Calculated properties

| formula | symmetry | system | theory | remark | result |
|---|---|---|---|---|---|
| isolated system of one neutral silicon atom and one neutral palladium atom | - | lowest state found, head-on (180° c.m. scattering), c.m. energies | scalar-relativistic ωB97M-V | not checked against measurements | r_min at 1000 eV 0.531 Å; r_min at 3000 eV 0.3611 Å |
| diamond cubic Si | - | B_i, M_tot = 1 μ_B at q = 0, M_tot = 0 μ_B at q = -1 | HISS | one charge is never the lowest (negative U); such barriers missed their lab check, and real ones can be far lower | height of the crossing point above the initial-state minimum in the configuration coordinate diagram, electron capture at q = 0 0.02 eV; Marcus activation energy for electron capture by the defect in charge state 0 0.01 eV; Marcus barrier for hole capture in charge state -1 0.47 eV |
| α-quartz SiO2 | P3_221, no. 154 | v_O-Hf_Si pair, charge -1, spin 1/2, about C1 symmetry, nucleus: Si with 4 O at 1.58 to 1.63 Å, 3.23 Å from the atom with the most spin | hybrid DFT (HSE06) | a lower, rearranged state exists | ∫(ρ↑ − ρ↓) dV over the atom's Voronoi cell 0.009 electrons; site-projected net spin of s character (PAW sphere) 0.001 electrons; p-projected spin magnetization within the atom's PAW sphere 0.002 electrons; d-orbital spin population in the atom's PAW sphere 0.001 electrons |
| Mo | Im-3m | Pt on Mo's site at the 1/2⟨111⟩ 71° mixed dislocation, Burgers vector 1/2⟨111⟩, line along ⟨111⟩, glide plane (110), one defect per 8.1 Å of line | r²SCAN on PBEsol geometries | this method missed its lab check in other metals | defect–dislocation interaction energy, with attraction counted as positive 0.86 eV |
| amorphous In-Ga-Zn-O (In:Ga:Zn = 1:3:6) | - | H atom (neighbours Zn at 1.74 Å (which has 3 O), Zn at 1.75 Å (3 O); nearest O at 2.42 and 2.45 Å) with the most spin in its sphere at interstitial H (charge 0; as H on metal; nearest metals Zn at 1.7 Å, Zn at 1.7 Å, Ga at 2.8 Å, Zn at 2.8 Å and Zn at 3.1 Å) | LAK on r²SCAN geometries | a learned potential made the glass; the structure isn't a minimum in HSE06; this form is never the stable one in HSE06 | one-third of the trace of the ¹H hyperfine tensor 627 MHz; principal hyperfine parameter Aii of ¹H (smallest in magnitude) 625 MHz; intermediate-magnitude principal value of the ¹H hyperfine tensor 626 MHz; ¹H HFCC (largest-magnitude principal component) 630 MHz |
| gas-phase EI fragmentation CF2ClBr + e⁻ → [CFClBr]⁺ + F + 2e⁻ | - | - | ωB97M-V//ωB97X-D3(BJ) | - | thermochemical reaction threshold ΔE(0 K) 12.93 eV |
| amorphous In-Ga-Zn-O (In:Ga:Zn = 10:1:1) | - | O atom (bonded to 3 In and 1 Zn at 1.93 to 2.21 Å), pristine structure from quench run 2 | r²SCAN with semicore states | such values missed their lab check; a learned potential made the glass | ¹⁷O quadrupole coupling C_Q (eQV_zz/h) -2.07 MHz |
| clean (100) surface of TiN | - | reaction [C4H9S]* + MoF6 → F* + [C4H9S]MoF5* at a full inhibitor layer of butanethiol (bound by BuSH → C4H9S* + ½ H2; 5.6 per nm²), 1.78 nm² periodic slab model | optB88-vdW//r²SCAN+rVV10 | not checked against measurements; in the adsorbed product the ligand only bridges to the surface; other bonds change too; the reference layer relaxed to a lower form | ΔE, separated reactants → adsorbed products -0.97 eV |
| Si at the coherent Rh(111)/Ru(0001) interface | - | Rh site, d = 3.3 Å from interface, 0.75 nm²/solute atom, surface cells 1:1, twist θ = 0°, ε(Ru) = -0.6% and -0.6% | DFT (r2SCAN) | not checked against measurements; an idealized interface, with no sites tried inside the Ru | energy of the segregated solute minus that of the solute on a substitutional site in bulk Rh 0.05 eV |
| reaction chain-C6* → CCCCC* + C* on Co/Si-terminated CoSi(100) | - | chain-C6: a chain of bare carbon atoms | optB88-vdW//rev-vdW-DF2 | not checked against measurements; the surface itself rearranges | energy change of the surface reaction, each species adsorbed on its own 1.12 eV |
| Rh-Al compound RhAl | Pm-3m, no. 221 | unsupported (110) film with a thickness of 0.21 nm, made, thickness 1 ML, temperature 300 K, current direction [001] | DFT (r2SCAN) | not checked against measurements; magnetic here, unlike the bulk, perhaps spuriously | width-normalized ballistic conductance at ΔEF = -0.2 eV 2.81 G₀/nm; width-normalized ballistic conductance at ΔEF = -0.1 eV 2.60 G₀/nm; width-normalized ballistic conductance at ΔEF = +0.1 eV 3.15 G₀/nm; width-normalized ballistic conductance at ΔEF = +0.2 eV 3.24 G₀/nm |
| amorphous In-Ga-Zn oxide (In:Ga:Zn = 4:2:3) | - | O atom (bonded to 2 In, 1 Ga and 1 Zn at 1.88 to 2.31 Å), defect-free, quenched sample 3 | r²SCAN with semicore states | such values missed their lab check; a learned potential made the glass | ¹⁷O quadrupole coupling C_Q (eQV_zz/h) 2.53 MHz |
| GaAs (gallium arsenide) | F-43m, no. 216 | Tl_Ga at the ISF on the (111) plane, charge q = 0, vs. the same site in the bulk crystal | r²SCAN (VASP) | not checked against measurements | site energy at 0.4 Å from the fault center toward the cation face (hexagonal stacking) -0.038 eV; relative energy of the site in a hexagonally stacked layer 2.9 Å from the fault centre towards the anion-terminated face -0.028 eV; site energy at 3.7 Å from the fault center toward the cation face (cubic stacking) -0.005 eV; site energy at 10.2 Å from the fault center toward the cation face (cubic stacking) 0.000 eV |
| clean Pt(111) surface with adsorbed methanol | - | non-dissociative adsorption, θ = 0.94 nm⁻² | RPBE | the same calculation in r2SCAN+rVV10 missed its lab check | adsorption energy (negative if bound) -0.04 eV |
| Pca2₁ HfO2 with 12.5% Y on cation sites, compensated by vacancies on 3.12% of O sites | - | stress-free, one Hf28Y4O62 SQS, monodomain, 1 = long axis, 3 = polarization direction with fluorite as the nonpolar reference | r²SCAN+rVV10 | not checked against measurements | elastic stiffness constant C11 347 GPa; elastic stiffness constant C22 387 GPa; elastic stiffness constant C33 391 GPa; elastic stiffness constant C23 134 GPa; elastic stiffness constant C13 116 GPa; elastic stiffness constant C12 150 GPa |
| dipolar dissociation (DD) channel e⁻ + HfF(NH3) → F⁻ + [Hf(NH3)]⁺ + e⁻ (gas phase) | - | - | B2GP-PLYP-D3(BJ)//ωB97X-D3(BJ) | not checked against measurements; spin-contaminated | thermochemical reaction threshold ΔE(0 K) 9.15 eV |